Simulation summary

Task: estimate the DFT-r2SCAN result for a Ga atom (neighbours O at 1.79, 1.83, 1.87 and 1.89 Å; nearest metal Ga at 3.05 Å; 4.66 Å from the defect) at an O vacancy holding one H (charge 0; as H on metal; the missing O was bonded to 3 Ga; nearest metals Ga at 1.6 Å, Ga at 1.7 Å, Ga at 2.3 Å, Ga at 3.3 Å and Ga at 3.4 Å) in amorphous gallium zinc oxide with an atomic Ga:Zn ratio of 5:1 (remark: a learned potential made the glass; this form is never the stable one in HSE06).
Answer: l = 0 component of the spin population in the atom's PAW augmentation sphere 0.003 electrons, p spin population ρ$_{p}$ inside the atom's PAW sphere 0.002 electrons and n$_{d}$↑ − n$_{d}$↓ in the atom's PAW sphere 0.000 electrons